DFT results

gaseous [GaH2(OtBu)]2 / PBE0-D3(BJ) / Ga-H bond distance, center to ligand 1.553 Å / Ga-O bond distance, center to ligand 1.941 Å / IAO atomic charge at the Ga center 0.65 e / Bader partial charge on the Ga centre 1.47 e / M–M distance, where M is the central atom 2.977 Å
O-deficient site (V_O) with added H close to the a-HfO₂/a-InGaZn₄O₇ interface, depth in a-InGaZn₄O₇ = 2.7 Å, relative to interface 1 / HISS (remark: one site in one model; shallow levels aren't counted; the passivant doesn't stay bonded at the defect; includes a wider rearrangement of the stack) / preferred charge state for a Fermi level at the valence band top of amorphous InGaZn₄O₇ 3 e / stable charge state at the CBM of amorphous InGaZn₄O₇ 1 e